Calculated properties

Q: What does DD-r²SCAN give for Y on Al's site next to Y on Al's site in alpha-Al2O3 in R-3c (in its lowest form at each charge) (remark: the supercell may bias an open shell's anisotropy; not checked against measurements)?
A: The lowest principal elastic dipole moment at charge +1 and E_F = E_v (positive sign: defect expands the lattice) is 32.8 eV, the median eigenvalue of P_ij for q = +1 and E_F = E_v (positive = lattice expansion) is 47.3 eV and the largest eigenvalue of the defect force-dipole tensor at charge +1, with the Fermi level at the valence band edge (positive when the defect expands the lattice) is 52.6 eV.